Calculated properties

cubic copper (space group Fm-3m), diffusion of interstitial fluorine, exposed to F$_2$ at 1 bar, extrapolated from infinite dilution, ignoring compound formation
functional: PBEsol + harmonic transition-state theory on rescaled r²SCAN geometries and vibrations
remark: not checked against measurements
log10 permeability in atoms/(m·s) at 100 °C: 6.3
log10 permeability in atoms/(m·s) at 400 °C: 11.6
log10 permeability in atoms/(m·s) at 800 °C: 14.2

OsAl (space group Pm-3m), N migration by the interstitial mechanism, under 1 bar of N2, as if the solution stayed dilute and no compound formed
functional: r²SCAN + harmonic transition-state theory
remark: not checked against measurements
log10 permeability in atoms/(m·s) at 100 °C: -21.3
log10 permeability in atoms/(m·s) at 400 °C: -3.5
log10 permeability in atoms/(m·s) at 800 °C: 4.8

V (space group Im-3m), O migration by the interstitial mechanism, under 1 bar of O2, as if the solution stayed dilute and no compound formed
functional: PBEsol + harmonic transition-state theory on rescaled r²SCAN geometries and vibrations
remark: the same calculation in r2SCAN missed its lab check on diffusivities; run without spin, though r2SCAN would give the crystal moments; beyond the dilute limit, so only a formal value
log10 permeability in atoms/(m·s) at 100 °C: 61.7
log10 permeability in atoms/(m·s) at 400 °C: 42.1
log10 permeability in atoms/(m·s) at 800 °C: 33.1

hexagonal AlNTi$_2$ (space group P6$_3$/mmc), diffusion of interstitial hydrogen, tunnelling ignored, direction of most rapid transport, along the (001) planes, exposed to 1 bar of H$_2$ gas, dilute limit assumed, formation of compounds disregarded
functional: RPBE + harmonic transition-state theory on rescaled r²SCAN geometries and vibrations
remark: not checked against measurements
log10 permeability in atoms/(m·s) at 100 °C: 10.3
log10 permeability in atoms/(m·s) at 400 °C: 14.2
log10 permeability in atoms/(m·s) at 800 °C: 16.0

orthorhombic titanium disilicide (space group Fddd), diffusion of interstitial chlorine, resting state: Cl_Si + kicked-out Si, ∥ [001] (fastest direction), cell setting a ≤ b ≤ c, HCl/H$_2$ atmosphere at 1 bar per gas, hypothetical dilute solution without compound formation
functional: PBEsol + harmonic transition-state theory on rescaled r²SCAN geometries and vibrations
remark: not checked against measurements
log10 permeability in atoms/(m·s) at 100 °C: -56.8
log10 permeability in atoms/(m·s) at 400 °C: -24.1
log10 permeability in atoms/(m·s) at 800 °C: -8.9

Ru (space group P63/mmc), Cl migration by the interstitial mechanism, in the fastest direction, nearly isotropic, under 1 bar each of HCl and H2, as if the solution stayed dilute and no compound formed
functional: r²SCAN + harmonic transition-state theory
remark: not checked against measurements; the small cell strains the interstitial, raising its energy; the small cell strains the saddle, raising its energy
log10 permeability in atoms/(m·s) at 100 °C: -100.3
log10 permeability in atoms/(m·s) at 400 °C: -48.0
log10 permeability in atoms/(m·s) at 800 °C: -23.7

tetragonal titanium aluminide (space group P4/mmm), diffusion of interstitial phosphorus, ∥ [001] (fastest axis), P_PH$_3$ = P_H$_2$ = 1 bar, dilute behavior assumed, formation of compound phases excluded
functional: r²SCAN + harmonic transition-state theory
remark: not checked against measurements; run without spin, though r2SCAN would give the crystal moments
log10 permeability in atoms/(m·s) at 100 °C: -11.6
log10 permeability in atoms/(m·s) at 400 °C: 4.1
log10 permeability in atoms/(m·s) at 800 °C: 11.5

trigonal Al$_3$Ni$_2$ (space group P-3m1), diffusion of interstitial oxygen, along the fastest axis, parallel to the (001) plane, H$_2$O and H$_2$ partial pressures of 1 bar each, dilute-solution approximation, compound formation neglected
functional: PBEsol + harmonic transition-state theory on rescaled r²SCAN geometries and vibrations
remark: not checked against measurements; a lower path may have been missed; reaching this path from the most stable site may cost more; beyond the dilute limit, so only a formal value
log10 permeability in atoms/(m·s) at 100 °C: 9.3
log10 permeability in atoms/(m·s) at 400 °C: 14.0
log10 permeability in atoms/(m·s) at 800 °C: 16.4

cubic platinum (space group Fm-3m), diffusion of interstitial chlorine, exposed to Cl$_2$ at 1 bar, extrapolated from infinite dilution, ignoring compound formation
functional: r²SCAN+rVV10 + harmonic transition-state theory on rescaled r²SCAN geometries and vibrations
remark: not checked against measurements; run without spin, though r2SCAN would give the crystal moments; the small cell strains the interstitial, raising its energy; the small cell strains the saddle, raising its energy
log10 permeability in atoms/(m·s) at 100 °C: -67.4
log10 permeability in atoms/(m·s) at 400 °C: -29.5
log10 permeability in atoms/(m·s) at 800 °C: -11.8

Nb (space group Im-3m), N migration by the interstitial mechanism, under 1 bar each of NH3 and H2, as if the solution stayed dilute and no compound formed
functional: r²SCAN + harmonic transition-state theory
remark: this method missed its lab check on diffusivities; beyond the dilute limit, so only a formal value
log10 permeability in atoms/(m·s) at 100 °C: 33.8
log10 permeability in atoms/(m·s) at 400 °C: 29.4
log10 permeability in atoms/(m·s) at 800 °C: 27.5

cubic trinickel aluminide (space group Pm-3m), diffusion of interstitial fluorine, HF/H$_2$ atmosphere at 1 bar per gas, treated as a dilute solid solution with no compound precipitation
functional: r²SCAN+rVV10 + harmonic transition-state theory on rescaled r²SCAN geometries and vibrations
remark: not checked against measurements; run without spin, though r2SCAN would give the crystal moments
log10 permeability in atoms/(m·s) at 100 °C: -35.9
log10 permeability in atoms/(m·s) at 400 °C: -12.0
log10 permeability in atoms/(m·s) at 800 °C: -0.8

cubic titanium mononitride (space group Fm-3m), diffusion of interstitial chlorine, at rest Cl takes a site of N and pushes that atom out, under 1 bar of Cl2, as if the solution stayed dilute and no compound formed
functional: r²SCAN + harmonic transition-state theory
remark: not checked against measurements; the small cell strains the interstitial, raising its energy; the small cell strains the saddle, raising its energy
log10 permeability in atoms/(m·s) at 100 °C: -134.3
log10 permeability in atoms/(m·s) at 400 °C: -66.7
log10 permeability in atoms/(m·s) at 800 °C: -35.3

cubic cobalt monosilicide (space group P2$_1$3), diffusion of interstitial oxygen, exposed to O$_2$ at 1 bar, extrapolated from infinite dilution, ignoring compound formation
functional: r²SCAN + harmonic transition-state theory
remark: not checked against measurements
log10 permeability in atoms/(m·s) at 100 °C: -13.9
log10 permeability in atoms/(m·s) at 400 °C: 0.1
log10 permeability in atoms/(m·s) at 800 °C: 6.6

tetragonal niobium trialuminide (space group I4/mmm), diffusion of interstitial fluorine, fastest direction, in the (001) plane, at 1 bar F$_2$, assuming a dilute solution and no compound formation
functional: PBEsol + harmonic transition-state theory on rescaled r²SCAN geometries and vibrations
remark: not checked against measurements; a lower path may have been missed; the barrier differs much at the rougher settings that chose the path; beyond the dilute limit, so only a formal value
log10 permeability in atoms/(m·s) at 100 °C: 20.0
log10 permeability in atoms/(m·s) at 400 °C: 19.2
log10 permeability in atoms/(m·s) at 800 °C: 18.9

cubic platinum dialuminide (space group Fm-3m), diffusion of interstitial hydrogen, H$_2$ pressure of 1 bar, dilute-solution approximation, neglecting tunneling and compound formation
functional: r²SCAN + harmonic transition-state theory
remark: not checked against measurements; the saddle has a very soft mode, so its vibrations are rough
log10 permeability in atoms/(m·s) at 100 °C: 7.9
log10 permeability in atoms/(m·s) at 400 °C: 13.2
log10 permeability in atoms/(m·s) at 800 °C: 15.7

Ni (space group Fm-3m), C migration by the interstitial mechanism, ferromagnetic, under 1 bar each of CH4 and H2, as if the solution stayed dilute and no compound formed
functional: PBEsol + harmonic transition-state theory on rescaled RPBE geometries and vibrations
remark: the same calculation in RPBE missed its lab check on diffusivities
log10 permeability in atoms/(m·s) at 100 °C: -15.7
log10 permeability in atoms/(m·s) at 400 °C: 4.1

tetragonal Al$_3$Ru$_2$ (space group I4/mmm), diffusion of interstitial fluorine, fastest direction, in the (001) plane, at 1 bar F$_2$, assuming a dilute solution and no compound formation
functional: RPBE + harmonic transition-state theory on rescaled r²SCAN geometries and vibrations
remark: not checked against measurements; the barrier differs much at the rougher settings that chose the path
log10 permeability in atoms/(m·s) at 100 °C: 8.8
log10 permeability in atoms/(m·s) at 400 °C: 12.8
log10 permeability in atoms/(m·s) at 800 °C: 14.8

hexagonal titanium (space group P6$_3$/mmc), diffusion of interstitial nitrogen, ∥ [001] (fastest axis), P_NH$_3$ = P_H$_2$ = 1 bar, dilute behavior assumed, formation of compound phases excluded
functional: RPBE + harmonic transition-state theory on rescaled r²SCAN geometries and vibrations
remark: the same calculation in r2SCAN missed its lab check on diffusivities; beyond the dilute limit, so only a formal value
log10 permeability in atoms/(m·s) at 100 °C: 32.2
log10 permeability in atoms/(m·s) at 400 °C: 28.6
log10 permeability in atoms/(m·s) at 800 °C: 27.1

CuAl2 (space group I4/mcm), S migration by the interstitial mechanism, in the fastest direction, along [001], under 1 bar each of H2S and H2, as if the solution stayed dilute and no compound formed
functional: PBEsol + harmonic transition-state theory on rescaled r²SCAN geometries and vibrations
remark: not checked against measurements
log10 permeability in atoms/(m·s) at 100 °C: -2.0
log10 permeability in atoms/(m·s) at 400 °C: 7.8
log10 permeability in atoms/(m·s) at 800 °C: 12.4

hexagonal niobium mononitride (space group P-6m2), diffusion of interstitial hydrogen, fastest diffusion direction [001], 1 bar H$_2$, dilute limit assumed, tunneling and compound formation neglected
functional: r²SCAN + harmonic transition-state theory
remark: not checked against measurements
log10 permeability in atoms/(m·s) at 100 °C: -8.8
log10 permeability in atoms/(m·s) at 400 °C: 3.9
log10 permeability in atoms/(m·s) at 800 °C: 9.8

cubic iridium (space group Fm-3m), diffusion of interstitial phosphorus, PH$_3$/H$_2$ atmosphere at 1 bar per gas, treated as a dilute solid solution with no compound precipitation
functional: PBEsol + harmonic transition-state theory on rescaled r²SCAN geometries and vibrations
remark: not checked against measurements; the small cell strains the interstitial, raising its energy; the small cell strains the saddle, raising its energy
log10 permeability in atoms/(m·s) at 100 °C: -53.7
log10 permeability in atoms/(m·s) at 400 °C: -19.5
log10 permeability in atoms/(m·s) at 800 °C: -3.6

hexagonal tantalum mononitride (space group P-62m), diffusion of interstitial oxygen, kick-out path with O replacing lattice N, fastest axis [001], O$_2$ pressure of 1 bar, dilute limit, compound formation neglected
functional: RPBE + harmonic transition-state theory on rescaled r²SCAN geometries and vibrations
remark: not checked against measurements; a lower path may have been missed; beyond the dilute limit, so only a formal value
log10 permeability in atoms/(m·s) at 100 °C: -19.8
log10 permeability in atoms/(m·s) at 400 °C: -2.8
log10 permeability in atoms/(m·s) at 800 °C: 5.1

cubic trinickel silicide (space group Pm-3m), diffusion of interstitial boron, B$_2$H$_6$/H$_2$ atmosphere at 1 bar per gas, treated as a dilute solid solution with no compound precipitation
functional: RPBE + harmonic transition-state theory on rescaled r²SCAN geometries and vibrations
remark: not checked against measurements; beyond the dilute limit, so only a formal value
log10 permeability in atoms/(m·s) at 400 °C: 12.7
log10 permeability in atoms/(m·s) at 800 °C: 18.5

cubic nickel monoaluminide (space group Pm-3m), diffusion of interstitial fluorine, exposed to F$_2$ at 1 bar, extrapolated from infinite dilution, ignoring compound formation
functional: RPBE + harmonic transition-state theory on rescaled r²SCAN geometries and vibrations
remark: not checked against measurements
log10 permeability in atoms/(m·s) at 100 °C: 8.7
log10 permeability in atoms/(m·s) at 400 °C: 13.0
log10 permeability in atoms/(m·s) at 800 °C: 15.0

cubic molybdenum (space group Im-3m), diffusion of interstitial chlorine, exposed to Cl$_2$ at 1 bar, extrapolated from infinite dilution, ignoring compound formation
functional: r²SCAN + harmonic transition-state theory
remark: not checked against measurements
log10 permeability in atoms/(m·s) at 100 °C: -68.5
log10 permeability in atoms/(m·s) at 400 °C: -30.2
log10 permeability in atoms/(m·s) at 800 °C: -12.4

cubic cobalt (space group Fm-3m), diffusion of interstitial hydrogen, FM order, P_H$_2$ = 1 bar, dilute behavior assumed, tunneling and formation of compound phases excluded
functional: PBEsol + harmonic transition-state theory on rescaled RPBE geometries and vibrations
remark: the same calculation in RPBE missed its lab check on activation energies
log10 permeability in atoms/(m·s) at 400 °C: 15.9
log10 permeability in atoms/(m·s) at 800 °C: 17.3

cubic AlSc (space group Pm-3m), diffusion of interstitial chlorine, exposed to Cl$_2$ at 1 bar, extrapolated from infinite dilution, ignoring compound formation
functional: RPBE + harmonic transition-state theory on rescaled r²SCAN geometries and vibrations
remark: not checked against measurements
log10 permeability in atoms/(m·s) at 100 °C: -15.2
log10 permeability in atoms/(m·s) at 400 °C: -0.4
log10 permeability in atoms/(m·s) at 800 °C: 6.5

hexagonal AlCTa$_2$ (space group P6$_3$/mmc), diffusion of interstitial hydrogen, tunnelling ignored, direction of most rapid transport, along the (001) planes, exposed to 1 bar of H$_2$ gas, dilute limit assumed, formation of compounds disregarded
functional: r²SCAN + harmonic transition-state theory
remark: not checked against measurements
log10 permeability in atoms/(m·s) at 100 °C: 7.1
log10 permeability in atoms/(m·s) at 400 °C: 12.4
log10 permeability in atoms/(m·s) at 800 °C: 14.9

cubic rhodium metal (space group Fm-3m), diffusion of interstitial phosphorus, exposed to P2 at 1 bar, extrapolated from infinite dilution, ignoring compound formation
functional: r²SCAN+rVV10 + harmonic transition-state theory on rescaled r²SCAN geometries and vibrations
remark: not checked against measurements; the small cell strains the saddle, raising its energy; beyond the dilute limit, so only a formal value
log10 permeability in atoms/(m·s) at 100 °C: -8.5

tetragonal titanium trialuminide (space group I4/mmm), diffusion of interstitial boron, along the fastest axis, parallel to the (001) plane, B$_2$H$_6$ and H$_2$ partial pressures of 1 bar each, dilute-solution approximation, compound formation neglected
functional: r²SCAN+rVV10 + harmonic transition-state theory on rescaled r²SCAN geometries and vibrations
remark: not checked against measurements
log10 permeability in atoms/(m·s) at 100 °C: -2.3

cubic AlIr (space group Pm-3m), diffusion of interstitial phosphorus, PH$_3$/H$_2$ atmosphere at 1 bar per gas, treated as a dilute solid solution with no compound precipitation
functional: PBEsol + harmonic transition-state theory on rescaled r²SCAN geometries and vibrations
remark: not checked against measurements; the real crystal is probably full of vacancies, unlike this ideal one; the small cell strains the interstitial, raising its energy; the small cell strains the saddle, raising its energy
log10 permeability in atoms/(m·s) at 100 °C: -70.2
log10 permeability in atoms/(m·s) at 400 °C: -28.6
log10 permeability in atoms/(m·s) at 800 °C: -9.2

cubic ruthenium aluminide (space group Pm-3m), diffusion of interstitial boron, B$_2$H$_6$/H$_2$ atmosphere at 1 bar per gas, treated as a dilute solid solution with no compound precipitation
functional: r²SCAN+rVV10 + harmonic transition-state theory on rescaled r²SCAN geometries and vibrations
remark: not checked against measurements; beyond the dilute limit, so only a formal value
log10 permeability in atoms/(m·s) at 400 °C: 12.4
log10 permeability in atoms/(m·s) at 800 °C: 18.5